## Hf(NEtMe)4 adsorbed on GaN(0001), with OH on three in four of the top Ga atoms and H2O on the rest, coverage 0.95 per nm², intact
r²SCAN+rVV10 results
remark: the slab has an unscreened polarization field; the surface is metastable, as it has a lower form
adsorption-induced deformation energy of the surface: 0.56 eV
deformation energy of the adsorbate: 1.34 eV
interaction energy between the deformed adsorbate and the deformed surface: -2.75 eV
adsorption energy contribution from nonlocal vdW correlation: -1.08 eV